Simulation summary

Calculations on ordered In0.6Al0.4P0.4Sb0.6 (R3m) (ε_[1-100] = +1.2%, uniaxial) with PET-OMat-S (machine-learned potential) yield a V/N of 30.0 Å³ per atom. Calculations on Sr3Hf2S7 (I4/mmm) with DFT-PBEsol yield a hole effective mass (harmonic mean over directions) of 0.691 m_0. Calculations on Co3MoTi4 (P4/mmm) with LAK (remark: doubtful: it includes the strain energy of another functional's geometry) yield a formation energy from the elements of -0.10 eV per atom. Calculations on Na2MgZrSeS3 (Pm) with PET-MAD-S 1.6 (machine-learned potential) (remark: without LO-TO splitting) yield a highest phonon wavenumber at q = 0 (without LO–TO splitting) of 324 1/cm. Calculations on CaGeO6P2 (R-3) with DFT-PBEsol yield a lowest optical phonon frequency at Γ (imaginary shown as negative) of -154.0 1/cm. With rVV10, we obtain for CF2OS (P21/c) ((010) in-plane biaxial strain of -1.5%) an elastic strain energy of 0.588 meV atom⁻¹ and a ⟨σ_∥⟩ (tension positive) of -0.432 GPa. Calculations on Fe2O9RuSr3 (P-3m1) ((11-20) in-plane biaxial strain of +1%) with PET-OMat-S (machine-learned potential) yield a V/N of 12.6 Å³ per atom. Calculations on C15 Cr2Nb (under uniaxial strain of +2% in the [110] direction, other dimensions fixed) with TM yield a N(E) within ~0.2 eV of E_F of 1.105 states/eV per atom.